PBEsol on HSE06 geometries run on alpha-Al2O3 [R-3c], Ir on Al's site, charge +2, spin 1, about C1 symmetry, nucleus: Ir with 6 O at 1.87 to 1.98 Å, part of the defect and with the most spin (remark: transition-metal guests' couplings missed their lab check; the orbital term is left out, and may be large; the isotropic part lacks core polarization) finished: anisotropic ¹⁹³Ir hyperfine constant b (A∥ = a + 2b) = 9.86 MHz